{"formula": "amorphous mixed oxide of indium, gallium and zinc in the atomic proportions 1:1:2", "case": "Ga atom (neighbours O at 1.81, 1.88 and 1.96 Å; H at 1.57 Å; nearest metal Zn at 2.79 Å; 1.57 Å from the defect) at an O vacancy holding two H (charge 0; as two H on metals; the missing O was bonded to 1 In, 1 Ga and 2 Zn; nearest metals In at 1.9 Å, Zn at 2.4 Å, Zn at 2.4 Å, Ga at 2.7 Å and Zn at 3.4 Å)", "xc": "LAK on r²SCAN geometries", "remark": "such values missed their lab check; a learned potential made the glass; includes a lasting rearrangement of the glass", "quadrupole coupling C_Q of ⁷¹Ga [MHz]": 28.3, "field-gradient asymmetry η": 0.45}
{"formula": "am-InGaZnO4", "case": "Ga atom (bonded to 4 O; 3.14 Å from the defect) at an O vacancy (charge 0; the missing O was bonded to 2 Ga and 1 Zn; nearest metals Ga at 1.3 Å, Zn at 1.9 Å, Ga at 2.5 Å, Ga at 3.1 Å and Zn at 3.4 Å)", "xc": "HSE06 on r²SCAN geometries", "remark": "such values missed their lab check; a learned potential made the glass; the sign means little, as η is near 1", "quadrupole coupling C_Q of ⁷¹Ga [MHz]": 18.2}
{"formula": "amorphous oxide of In and Ga in the atomic ratio 1:1", "case": "Ga atom (bonded to 4 O; to 5 O without the defect; 2.32 Å from the defect) at an O vacancy (charge +2; the missing O was bonded to 1 In and 3 Ga; nearest metals In at 2.0 Å, Ga at 2.3 Å, Ga at 2.5 Å, Ga at 2.6 Å and Ga at 2.9 Å)", "xc": "LAK on r²SCAN geometries", "remark": "such values missed their lab check; a learned potential made the glass", "quadrupole coupling C_Q of ⁷¹Ga [MHz]": -11.4}
{"formula": "amorphous oxide of In and Ga in the atomic ratio 1:5", "case": "Ga atom (bonded to 4 O; 3.29 Å from the defect) at interstitial H (charge -1; as H on metal; nearest metals Ga at 1.6 Å, Ga at 2.6 Å, Ga at 3.1 Å, Ga at 3.2 Å and Ga at 3.3 Å)", "xc": "r2SCAN meta-GGA", "remark": "such values missed their lab check; a learned potential made the glass; usually not the lowest form at this charge", "quadrupole coupling C_Q of ⁷¹Ga [MHz]": -18.3, "field-gradient asymmetry η": 0.67}
{"formula": "amorphous mixed oxide of indium, gallium and zinc in the atomic proportions 1:3:2", "case": "Ga atom (bonded to 4 O; 3.38 Å from the defect) at interstitial H (charge -1; as a hydroxyl; nearest metals Ga at 2.3 Å, Zn at 2.5 Å, Ga at 2.8 Å, Zn at 2.8 Å and Ga at 2.9 Å)", "xc": "LAK on r²SCAN geometries", "remark": "such values missed their lab check; a learned potential made the glass; metals trap two of the electrons, and in HSE06 such forms are almost never as stable as charge +1", "quadrupole coupling C_Q of ⁷¹Ga [MHz]": 25.2}
{"formula": "amorphous In-Ga-Zn oxide (In:Ga:Zn = 1:3:6)", "case": "Ga atom (bonded to 4 O at 1.83 to 1.88 Å), defect-free, quenched sample 1", "xc": "r²SCAN with semicore states", "remark": "such values missed their lab check; a learned potential made the glass", "quadrupole coupling C_Q of ⁷¹Ga [MHz]": 20.7}
{"formula": "am-Ga2O3", "case": "Ga atom (bonded to 4 O; 3.12 Å from the defect) at an O vacancy holding one H (charge +1; as H on metal; the missing O was bonded to 3 Ga; nearest metals Ga at 1.7 Å, Ga at 2.0 Å, Ga at 2.0 Å, Ga at 2.9 Å and Ga at 3.1 Å)", "xc": "LAK on r²SCAN geometries", "remark": "such values missed their lab check; a learned potential made the glass", "quadrupole coupling C_Q of ⁷¹Ga [MHz]": 21.9}
{"formula": "amorphous mixed oxide of indium, gallium and zinc in the atomic proportions 2:2:1", "case": "Ga atom (bonded to 4 O at 1.81 to 1.90 Å) (the higher in coupling of 2 such), undefected host, quenched structure no. 1", "xc": "r2SCAN meta-GGA", "remark": "such values missed their lab check; a learned potential made the glass", "quadrupole coupling C_Q of ⁷¹Ga [MHz]": 16.7, "field-gradient asymmetry η": 0.55}
{"formula": "amorphous mixed oxide of indium, gallium and zinc in the atomic proportions 2:1:1", "case": "Ga atom (bonded to 4 O; 3.69 Å from the defect) at interstitial H (charge -1; as H on metal; nearest metals Ga at 1.7 Å, Ga at 1.7 Å, Ga at 2.8 Å, Ga at 3.1 Å and Zn at 3.3 Å)", "xc": "r2SCAN meta-GGA", "remark": "such values missed their lab check; a learned potential made the glass; usually not the lowest form at this charge", "quadrupole coupling C_Q of ⁷¹Ga [MHz]": -16.8, "field-gradient asymmetry η": 0.46}
{"formula": "amorphous oxide of Ga and Zn in the atomic ratio 1:1", "case": "Ga atom (bonded to 4 O; 3.83 Å from the defect) at an O vacancy (charge 0; the missing O was bonded to 1 Ga and 2 Zn; nearest metals Ga at 1.4 Å, Zn at 1.6 Å, Zn at 2.2 Å, Ga at 3.1 Å and Ga at 3.5 Å)", "xc": "r2SCAN meta-GGA", "remark": "such values missed their lab check; a learned potential made the glass; the sign means little, as η is near 1", "quadrupole coupling C_Q of ⁷¹Ga [MHz]": 19.1, "field-gradient asymmetry η": 0.95}
{"formula": "amorphous In-Ga-Zn oxide (In:Ga:Zn = 2:1:2)", "case": "Ga atom (with a share of the trapped electrons; neighbours O at 1.90, 1.93, 1.93 and 2.11 Å; nearest metal Zn at 2.52 Å; 1.67 Å from the defect) at an O vacancy (charge 0; the missing O was bonded to 1 In, 1 Ga and 2 Zn; nearest metals Zn at 1.5 Å, Ga at 1.7 Å, In at 1.9 Å, Zn at 2.6 Å and Zn at 3.6 Å)", "xc": "HSE06 on r²SCAN geometries", "remark": "such values missed their lab check; a learned potential made the glass", "quadrupole coupling C_Q of ⁷¹Ga [MHz]": 12.1, "field-gradient asymmetry η": 0.77}
{"formula": "amorphous mixed oxide of indium, gallium and zinc in the atomic proportions 2:3:1", "case": "Ga atom (bonded to 5 O; 2.69 Å from the defect) at interstitial H (charge -1; as H on metal; nearest metals Zn at 1.6 Å, Ga at 2.6 Å, Ga at 2.7 Å, Ga at 3.1 Å and Ga at 3.1 Å)", "xc": "r2SCAN meta-GGA", "remark": "such values missed their lab check; a learned potential made the glass; usually not the lowest form at this charge", "quadrupole coupling C_Q of ⁷¹Ga [MHz]": -17.4, "field-gradient asymmetry η": 0.46}
{"formula": "amorphous mixed oxide of indium, gallium and zinc in the atomic proportions 3:1:1", "case": "Ga atom (bonded to 4 O; 3.78 Å from the defect) at interstitial H (charge -1; as a hydroxyl; nearest metals Ga at 2.5 Å, In at 2.7 Å, In at 3.0 Å, In at 3.0 Å and In at 3.3 Å)", "xc": "HSE06 on r²SCAN geometries", "remark": "such values missed their lab check; a learned potential made the glass; it may ionize in a larger cell; metals trap two of the electrons, and in HSE06 such forms are almost never as stable as charge +1; includes a lasting rearrangement of the glass; the sign means little, as η is near 1", "quadrupole coupling C_Q of ⁷¹Ga [MHz]": -24.9}
{"formula": "amorphous In-Ga oxide (In:Ga = 2:1)", "case": "Ga atom (bonded to 4 O; 2.37 Å from the defect) at interstitial H (charge -1; as a hydroxyl; nearest metals Ga at 2.4 Å, In at 2.4 Å, Ga at 2.4 Å, In at 2.7 Å and Ga at 2.7 Å)", "xc": "HSE06 on r²SCAN geometries", "remark": "such values missed their lab check; a learned potential made the glass; the structure isn't a minimum in HSE06; metals trap two of the electrons, and in HSE06 such forms are almost never as stable as charge +1", "quadrupole coupling C_Q of ⁷¹Ga [MHz]": 24.1}
{"formula": "amorphous Ga-Zn oxide (Ga:Zn = 1:2)", "case": "Ga atom (bonded to 4 O; 3.65 Å from the defect) at an O vacancy (charge +2; the missing O was bonded to 1 Ga and 2 Zn; nearest metals Zn at 2.1 Å, Ga at 2.5 Å, Zn at 2.5 Å, Ga at 2.6 Å and Ga at 3.7 Å)", "xc": "r2SCAN meta-GGA", "remark": "such values missed their lab check; a learned potential made the glass", "quadrupole coupling C_Q of ⁷¹Ga [MHz]": 13.7, "field-gradient asymmetry η": 0.85}
{"formula": "amorphous mixed oxide of indium, gallium and zinc in the atomic proportions 4:2:3", "case": "Ga atom (bonded to 4 O; 3.91 Å from the defect) at an O vacancy holding one H (charge -1; as H on metal; the missing O was bonded to 3 In; nearest metals In at 1.7 Å, In at 2.1 Å, In at 2.3 Å, Ga at 3.0 Å and Zn at 3.1 Å)", "xc": "HSE06 on r²SCAN geometries", "remark": "such values missed their lab check; a learned potential made the glass; it may ionize in a larger cell; metals trap two of the electrons, and in HSE06 such forms are almost never as stable as charge +1", "quadrupole coupling C_Q of ⁷¹Ga [MHz]": 21.4}